According to MACE-MPA-0 (machine-learned potential), a Vac(Ba) (q = 0) center in ZnBa2O2Cl2 [C2/m, #12] (28-atom supercell, elemental reference states) has a defect formation energy of 6.7 eV.